crystal  space group  case  theory  remark  EA [eV]  experiment
BiSb3SeTe5  -  sheet  r²SCAN+D4  -  4.2  -
hexagonal Hg₃AsSe₃SI  P6₃mc, #186  nanosheet, 2-layer  r²SCAN+D3(BJ)  doubtful  3.9  -
LiSbO2  P4mm  sheet, 4 layers  LDA  doubtful  4.4  -
(0001)-oriented hexagonal La₂O₃ surface  -  film 6.2 angstroms in thickness  r²SCAN+D3(BJ)-ATM  -  1.4  La2O3 (P-3m1): electron affinity 1.9 eV
(0 0 1)-oriented rutile GeO₂ surface  P4₂/mnm, #136  film 4.4 angstroms in thickness  PBE  -  6.4  -
(1 0 0)-oriented orthorhombic K₂S₃ surface  Cmc2₁, #36  film 10.7 angstroms in thickness  revPBE  -  3.1  -
BiSb3Se4Te2  -  sheet  PBEsol  -  4.9  -
rhombohedral SnZnTe₂  R3m, #160  nanosheet, 2-layer  r²SCAN+rVV10  doubtful  5.6  -